Calculated properties

Calculations on the (0001) surface of Mn3Sn (P63/mmc) (6.5 Å film) with DFT (PBE) yield a mean distance to the nearest neighbour of 2.700 Å, a distance between the film's outermost nuclei of 5.060 Å and a shortest distance between two atoms of 2.681 Å.
Calculations on the (10-10) facet of wurtzite boron nitride (film thickness 8.8 Å) with DFT (PBE) yield a mean distance to the nearest neighbour of 1.503 Å, a distance between the film's outermost nuclei of 7.259 Å and a shortest distance between two atoms of 1.394 Å.
With DFT (PBEsol), we obtain for a (11-20)-cut slab of K₂PtC₂ (thickness: approx. 10 Å, indexing: ordered cell, substitution: Na for outermost K) a mean distance to the nearest neighbour of 1.973 Å, a height between the outermost atoms of 6.873 Å and a distance from a replaced site to the nearest atom of the rest of the film of 2.512 Å.
With DFT (PBEsol), we obtain for the (11-20) facet of PtSeTe (#156) (film thickness 5.9 Å) a mean distance to the nearest neighbour of 2.511 Å, a distance between the film's outermost nuclei of 3.781 Å and a shortest distance between two atoms of 2.420 Å.
With DFT (PBEsol), we obtain for the (110) facet of ordered NiGe₀.₅Si₀.₅ (#25) (film thickness 9.0 Å) a mean distance to the nearest neighbour of 2.322 Å, a distance between the film's outermost nuclei of 7.107 Å and a shortest distance between two atoms of 2.266 Å.
Calculations on a sheet of ZrNCl (R-3m) (1 layer) with r²SCAN+D3(BJ) yield a mean distance to the nearest neighbour of 2.338 Å, a height between the outermost atoms of 6.233 Å and a lattice constant a of 3.604 Å.
With DFT (PBEsol), we obtain for the (010) facet of lautite (CuAsS) (film thickness 7.5 Å) a mean distance to the nearest neighbour of 2.237 Å, a distance between the film's outermost nuclei of 5.927 Å and a shortest distance between two atoms of 2.201 Å.
With DFT (PBEsol), we obtain for the (11-20) facet of MgZnNF (#187) (film thickness 7.0 Å) a mean distance to the nearest neighbour of 1.944 Å, a distance between the film's outermost nuclei of 5.741 Å and a shortest distance between two atoms of 1.866 Å.
With DFT (PBE), we obtain for the (010) surface of V2NbTa2C5 (Immm) (6.6 Å film) a mean distance to the nearest neighbour of 2.105 Å, a distance between the film's outermost nuclei of 4.508 Å and a shortest distance between two atoms of 1.992 Å.
Calculations on the (11-20) facet of Nb₃VC₂ (#156) (film thickness 7.7 Å) with DFT (PBE) yield a mean distance to the nearest neighbour of 2.075 Å, a distance between the film's outermost nuclei of 6.175 Å and a shortest distance between two atoms of 1.963 Å.
With DFT (PBEsol), we obtain for the (11-20) facet of ordered In₀.₅Ga₀.₅Bi (#156) (film thickness 4.6 Å) a mean distance to the nearest neighbour of 2.746 Å, a distance between the film's outermost nuclei of 3.141 Å and a shortest distance between two atoms of 2.703 Å.
Calculations on the (100) facet of In₂GaNAs₂ (#44) (film thickness 5.8 Å) with DFT (PBEsol) yield a mean distance to the nearest neighbour of 2.187 Å, a distance between the film's outermost nuclei of 4.679 Å and a shortest distance between two atoms of 1.946 Å.
Calculations on the (11-20) facet of PbCdSSe (#160) (film thickness 10.4 Å) with DFT (PBEsol) yield a mean distance to the nearest neighbour of 2.599 Å, a distance between the film's outermost nuclei of 8.749 Å and a shortest distance between two atoms of 2.477 Å.
Calculations on a (110)-cut slab of boron phosphide (thickness ~8 Å, Sb replacing the outermost P atoms) with DFT-LDA yield a mean distance to the nearest neighbour of 1.944 Å, a height between the outermost atoms of 7.466 Å and a distance from a replaced site to the nearest atom of the rest of the film of 2.163 Å.
With DFT (PBEsol), we obtain for the (11-20) facet of TiMoN₂ (#187) (film thickness 8.5 Å) a mean distance to the nearest neighbour of 2.061 Å, a distance between the film's outermost nuclei of 7.021 Å and a shortest distance between two atoms of 1.966 Å.
Calculations on the (11-20) surface of MgZnO2 (R3m) (6.5 Å film) with DFT (PBE) yield a mean distance to the nearest neighbour of 1.921 Å, a distance between the film's outermost nuclei of 4.946 Å and a shortest distance between two atoms of 1.869 Å.